First-principles data

When Tiᵢ in 4H-SiC (4H polytype, charge 0, spin 1, about Cs symmetry, nucleus: C with 4 Si at 1.83 to 1.98 Å and 1 Ti at 2.13 Å, 2.13 Å from the atom with the most spin) is calculated with DD-PBE0 on HSE06 geometries (remark: the ground state is unsure), the carbon-13 contact hyperfine coupling is -3.83 MHz, the dipolar ¹³C hyperfine coupling constant T (A∥ = a_iso + 2T) is -1.91 MHz and the net spin within the atom's Voronoi cell is 0.123 electrons.